## Ga1 In5 Pt3 in I$\bar{4}$m2
PET-OMat-S (machine-learned potential) results
remark: without LO-TO splitting
highest Γ-point phonon frequency: 158 cm⁻¹

## Hf3 N4 O6 Ti3 in Amm2
LDA results
bulk modulus K: 202 GPa

## Ca1 Ga2, (10-10) film, thickness ≈ 8 Å, In substituted for the outermost Ga
r2SCAN results
work function Φ: 4.4 eV

## Ca1 Co1 Mn1 P2(100) in I$\bar{4}$m2, 5.7 Å thick film
PET-OMat-S (machine-learned potential) results
surface energy σ: 1.5 J m⁻²